With DD-PBE0 on HSE06 geometries, we obtain for the point defect Nb_Si in low quartz (silica) (charge 0, spin 1/2, about C2 symmetry, nucleus: O with 2 Si at 1.61 to 1.62 Å, 3.55 Å from the atom with the most spin, mean of 2 alike) an isotropic ¹⁷O hyperfine coupling a of 0.03 MHz, an axial ¹⁷O hyperfine coupling b (A∥ = a + 2b) of -0.28 MHz, a quadrupole coupling eQVzz/h of ¹⁷O of -5.46 MHz and a net spin on the atom (in its Voronoi cell) of 0.004 electrons.